First-principles data

Task: estimate the HISS result for oxygen vacancy with incorporated nitrogen near the interface between amorphous SiO2 and the amorphous InGaZnO4 beneath it (in the amorphous InGaZnO4, 2.2 Å away from interface 1) (remark: one site in one model; a metastable level in HSE06; a nearby site is lower; a lower state of another sort isn't counted; includes a wider rearrangement of the stack; the same calculation in HSE06 missed its lab check).
Answer: transition level above valence band of amorphous InGaZnO4 (+3/+2) 1.58 eV

Q: What does HISS give for an O vacancy with added H near the interface of amorphous Al2O3 on amorphous InGaZnO4 (2.0 Å into the amorphous Al2O3 from interface 2) (remark: one site in one model; one charge is only metastable; the passivant doesn't stay bonded at the defect; a nearby site is lower; a lower state of another sort isn't counted; includes a wider rearrangement of the stack; the same calculation in HSE06 missed its lab check)?
A: The transition level above valence band of amorphous InGaZnO4 (+3/+2) is 4.80 eV and the transition level above valence band of amorphous InGaZnO4 (+3/+1) is 3.56 eV.